{"formula": "gaseous BMe2(NCO)", "case": "name: (isocyanato)dimethylborane", "xc": "ωB97M-V without VV10//ωB97X-D3(BJ)", "remark": "not checked against measurements", "average static electronic dipole polarizability [Å^3]": 9.21}
{"formula": "clean (100)-oriented MgO surface", "case": "N atom (bonded to 3 H, and to Mg of the surface) of intact adsorbed NH3, coverage 0.71 per nm²", "xc": "r2SCAN on r2SCAN+rVV10 geometries", "atoms-in-molecules (AIM) charge on N in the ground state [e]": -1.25, "final-state Bader charge of N, including the core-hole charge [e]": -1.32, "number of electrons gained by the adsorbate on core-hole formation from Bader analysis, which overestimates the charge transfer": 0.12}
{"formula": "NiBi3", "sg": "Pnma", "case": "r2SCAN structure, axes b < a < c", "xc": "r2SCAN meta-GGA", "remark": "without dispersion, so weakly bound layers or chains may lie too far apart", "ballistic conductance per unit area across the (111) plane [×10¹⁵ S/m²]": 0.419}
{"formula": "hcp Os (21-33) twin boundary", "xc": "r2SCAN meta-GGA", "remark": "this method missed its lab check", "grain boundary energy [J m-2]": 2.401, "interfacial excess volume per unit area [Å]": 0.29}
{"formula": "amorphous SiO2 surface bearing 4.1 OH groups per nm²", "case": "reaction OH* + OctSH → C8H17S* + H2O (OctSH = 1-octanethiol), 2.90 nm² cell, gas at 10 Pa", "xc": "transition-state theory on ωB97M-V//r2SCAN+rVV10", "remark": "r2SCAN+rVV10 missed its lab check on sticking probabilities; one patch of a glass that a learned potential made; the slab has a lower form", "Arrhenius activation energy at 250 °C, relative to the adsorbed state [eV]": 1.85, "base-10 logarithm of the unimolecular rate constant from the adsorbed state in s⁻¹ at 250 °C": -6.7, "log10 of the back-reaction rate constant in s⁻¹ at 250 °C": -2.0, "log10 of the reaction probability at 250 °C": -16.2}
{"formula": "Si(100)-(2×1) with Cl-Si-Si-Cl surface dimers (one Cl per dimer atom)", "case": "reaction Mo(CO)6 → Mo(CO)5* + CO, 1.18 nm² cell, gas at 10 Pa", "xc": "transition-state theory on rev-vdW-DF2//r2SCAN+rVV10", "remark": "this method missed its lab check on sticking probabilities", "log10 of the net rate per site in s⁻¹ at 150 °C, ignoring competing reactions": -15.0, "log10 of the net rate per site in s⁻¹ at 250 °C, ignoring competing reactions": -12.0, "log10 of the net rate per site in s⁻¹ at 350 °C, ignoring competing reactions": -9.9, "log10 of the net rate per site in s⁻¹ at 450 °C, ignoring competing reactions": -8.3}
{"formula": "SiOCH(CH2N(CH3)2)(CH3) adsorbed on Ni/Si-terminated NiSi(010) (axes b < a < c)", "xc": "RPBE//rev-vdW-DF2", "remark": "the same calculation in rev-vdW-DF2 missed its lab check", "E_form relative to CH4, NH3, H2O, SiH4 and H2 gases [eV]": 4.83}
{"formula": "SiO2 on Si3N4", "case": "N vacancy (charge -3; 5.8 Å into the amorphous Si3N4 from the interface; nearest its centre are Si at 1.7 Å, Si at 1.9 Å and N at 2.5 Å) in a stack", "xc": "PBEsol on HSE06 geometries", "remark": "atoms' shifts narrowly missed their lab check; one small model of the interface; atoms move off their sites", "Si 2p ΔBE due to the defect (initial state, single atom, r = 1.7 Å from the defect centre) [eV]": -1.26, "Si 2p ΔBE due to the defect (initial state, single atom, r = 1.9 Å from the defect centre) [eV]": -1.29, "N 1s ΔBE due to the defect (initial state, single atom, r = 2.5 Å from the defect centre) [eV]": -0.93, "N 1s ΔBE due to the defect (initial state, single atom, r = 2.6 Å from the defect centre) [eV]": -0.83, "defect-induced N 1s XPS binding energy shift in the initial-state approximation, averaged over 2 atoms located 2.7 Å from the center of the defect [eV]": -0.87, "N 1s ΔBE due to the defect (initial state, single atom, r = 2.9 Å from the defect centre) [eV]": -1.17}
{"formula": "GeSi3", "sg": "P-4m2", "case": "Ni replacing Ge, an ordered alloy", "xc": "r2SCAN meta-GGA", "remark": "this charge state isn't settled", "Ni–Si nearest-neighbour bond length for charge 0 [Å]": 2.23, "displacement of Ni from the lattice site in charge state 0 [Å]": 0.06}
{"formula": "Pt in place of one Ta atom 3.3 Å below the Si-terminated TaSi2(10-12) surface", "xc": "r2SCAN+rVV10 on rescaled rev-vdW-DF2 geometries", "remark": "the same calculation in rev-vdW-DF2 missed its lab check on pure metals", "E_sub (Pt replacing Ta, solid Pt and Ta as references) [eV]": 1.34, "energy of the impurity at this site relative to the same kind of site 4.2 Å deep (negative means more stable here) [eV]": -0.49}
{"formula": "dissociation of adsorbed BH3 into adsorbed BH2 and H on Ru(10-15)", "xc": "r2SCAN+rVV10//rev-vdW-DF2", "remark": "not checked against measurements", "ΔE of reaction with adsorbates at infinite separation [eV]": -0.49}
{"formula": "Ga-doped wurtzite Al0.75Sc0.25N with Ga on 16.7% of cation sites", "case": "stress-free, one quasi-random Al28Sc12Ga8N48 cell", "xc": "r2SCAN meta-GGA", "open-circuit longitudinal sound velocity along the c axis [km/s]": 8.82}